Simulation summary

cubic cesium sodium zinc fluoride Cs₂NaZnF₆ (Fm3̄m, no. 225), biaxial ε∥ = -1%, (111) plane
functional: HSE03+SOC
calculated band gap: 0.00 eV

orthorhombic uranium rhodium germanide URh₂Ge₂ (Fmmm, no. 69)
functional: DFT-LDA
electronic density of states near the Fermi level (within about 0.4 eV): 1.722 states/eV per atom
maximum atom-resolved spin moment: 1.867 μB

BaRh3Zn2 (P6/mmm)
functional: PET-OMat-S (machine-learned potential)
c44: 48.90 GPa
ν (Hill average): 0.308
longitudinal acoustic velocity (polycrystalline average): 4.397 km s⁻¹
transverse elastic wave velocity in the polycrystal: 2.315 km s⁻¹
elastic-constant Debye temperature TD: 290.5 K

tetragonal neodymium copper cobalt phosphide NdCuCoP₂ (I4̄m2, no. 119)
functional: GGA-PBEsol
total magnetic moment per atom: 0.63 Bohr magnetons per atom

tetragonal intermetallic Ta₇CrAu₄ (I4mm, no. 107)
functional: PET-OMat-S (machine-learned potential)
c44: 54.79 GPa
ν (Hill average): 0.373
longitudinal acoustic velocity (polycrystalline average): 3.952 km s⁻¹
transverse elastic wave velocity in the polycrystal: 1.781 km s⁻¹
elastic-constant Debye temperature TD: 230.6 K

tetragonal intermetallic Nb₂MnPt₉ (P4/mmm, no. 123)
functional: PET-OMat-S (machine-learned potential)
remark: without LO-TO splitting
highest phonon wavenumber at q = 0 (without LO–TO splitting): 213 1/cm

Ga2TeSe (P63mc)
functional: DFT-LDA
GH: 18.53 GPa
Hill Young's modulus EH: 46.33 GPa
c11: 87.04 GPa
c12: 22.73 GPa
c13: 12.14 GPa

rhombohedral nickel molybdenum fluoride NiMoF₆ (R3̄, no. 148), uniaxial strain ∥ [0001]: -1.2%
functional: GGA-PBEsol
total magnetic moment per atom: 0.00 Bohr magnetons per atom

tetragonal scheelite bismuth orthovanadate
functional: r²SCAN
calculated Eg^dir: 2.470 eV

rhombohedral Pd3 S5 Se1 (R3, no. 146)
functional: M06-SX
calculated band gap: 0.00 eV

monoclinic intermetallic Ti₆NbAl₅ (P2/m, no. 10)
functional: r²SCAN
minimum distance from Nb to its nearest neighbors: 2.790 angstrom
longest Nb bond length in the first coordination shell: 2.969 angstrom

CaMgMo2N6 (P1), +2% biaxial strain in the (010) plane, other dimensions held
functional: PET-OMAD-S (machine-learned potential)
strain energy: 6.287 meV per atom
mean in-plane normal stress in the tension-positive convention: 3.610 GPa

trigonal gallium aluminum telluride Ga₇AlTe₈ (P3m1, no. 156)
functional: r2SCAN+D3(BJ)
D_calc: 5.222 g/cm3
average nearest-neighbor distance: 2.551 angstrom
cell length a: 4.071 angstrom
unit-cell parameter c: 34.03 angstrom
mean Te-site bond distance (CN = 3): 2.665 angstrom

tetragonal zinc gallium aluminum sulfide ZnGaAlS₄ (I4̄, no. 82), under 2 GPa pressure
functional: GGA-PBEsol
remark: without LO-TO splitting
highest phonon wavenumber at q = 0 (without LO–TO splitting): 463 1/cm

trigonal Pt2 Se3 Te3 Ti1 (P3m1, no. 156), lattice parameters set to HfPt₂Se₃Te₃ values
functional: r2SCAN+rVV10
electronic density of states near the Fermi level (within about 0.2 eV): 0.261 states/eV per atom

trigonal Cd3 Mg3 Se5 Te1 (P3m1, no. 156)
functional: PET-OMat-S (machine-learned potential)
remark: without LO-TO splitting
highest phonon wavenumber at q = 0 (without LO–TO splitting): 291 1/cm

trigonal barium iron tin oxide Ba₃FeSn₂O₉ (P3̄m1, no. 164), uniaxial strain ∥ [112̄0]: +1.6%
functional: optPBE-vdW
mean atomic volume: 14.1 A^3/atom

LaNiO2 (P4/mmm), +2.4% uniaxial strain along [001]
functional: PBEsol+SOC
electronic density of states near the Fermi level (within about 0.2 eV): 0.322 states/eV per atom
maximum atom-resolved spin moment: 0.114 μB
largest magnitude of the atomic orbital moment μL: 0.021 μB

Ta4VMn5 (P4/mmm), -1% biaxial strain in the (001) plane
functional: r²SCAN
electronic density of states near the Fermi level (within about 0.2 eV): 0.233 states/eV per atom
strain energy: 4.859 meV per atom
mean in-plane normal stress in the tension-positive convention: -5.792 GPa

orthorhombic intermetallic AuCo₂Sn₂ (Pmma, no. 51)
functional: GGA-PBEsol
total magnetic moment per atom: 0.10 Bohr magnetons per atom

rhombohedral intermetallic Au₂Ag₃ (R3̄m, no. 166)
functional: EAM (force field)
mean atomic volume: 16.8 A^3/atom

rhombohedral Ag1 Br1 Mg2 O6 (R3, no. 146)
functional: r²SCAN
remark: doubtful: the cell's symmetry or starting geometry may have kept it from a lower structure
average nearest-neighbor distance: 2.002 angstrom
mean Br-site bond distance (CN = 6): 2.013 angstrom

TaVGe (Imma)
functional: GGA-PBEsol
electronic density of states near the Fermi level (within about 0.2 eV): 0.719 states/eV per atom
GH: 91.44 GPa
Hill Young's modulus EH: 238.8 GPa
ν (Hill average): 0.306
longitudinal acoustic velocity (polycrystalline average): 5.343 km s⁻¹
transverse elastic wave velocity in the polycrystal: 2.827 km s⁻¹

cubic cesium sodium titanium chloride Cs₂NaTiCl₆ (Fm3̄m, no. 225), under 3 GPa pressure
functional: PBEsol+DMFT
largest persistent d-electron local moment in the paramagnet: 0.988 μB
maximum short-time (τ = 0) d-shell moment: 1.387 μB

monoclinic C₈H₆S₂ (P2₁/c, no. 14), [001]–[010] shear strain: +3.6%
functional: rVV10
strain energy: 0.323 meV per atom
τ: 0.245 GPa

triclinic indium hafnium lead oxide In₄Hf₂PbO₁₂ (P1, no. 1)
functional: GGA-PBEsol
mean atomic volume: 12.5 A^3/atom

C10H6Cl2N2S2 (P-1), at 1 GPa
functional: SCAN+rVV10
me*: 0.85 m_e

cubic intermetallic WCo (Pm3̄m, no. 221)
functional: EAM (force field)
remark: not the ground state
longitudinal acoustic velocity (polycrystalline average): 5.127 km s⁻¹
transverse elastic wave velocity in the polycrystal: 2.521 km s⁻¹
elastic-constant Debye temperature TD: 351.7 K

trigonal B2 F8 Pb1 (P3̄m1, no. 164)
functional: r2SCAN+rVV10
calculated band gap: 6.24 eV

rhombohedral NaCl (common salt) (R3m, no. 160), biaxial ε∥ = -3%, (112̄0) plane
functional: r²SCAN
me*: 0.48 m_e

orthorhombic intermetallic La₂Ni₂Au (Cmmm, no. 65), biaxial ε∥ = -2.4%, (001) plane
functional: r²SCAN
cell length a: 3.874 angstrom
length of lattice vector b: 13.61 angstrom
unit-cell parameter c: 3.967 angstrom
D_calc: 9.400 g/cm3
average nearest-neighbor distance: 2.669 angstrom
minimum distance from Au to its nearest neighbors: 2.691 angstrom

orthorhombic B3 Co6 Ge1 Hf3 Si2 (Fmm2, no. 42)
functional: LDA+SOC
electronic density of states near the Fermi level (within about 0.4 eV): 0.506 states/eV per atom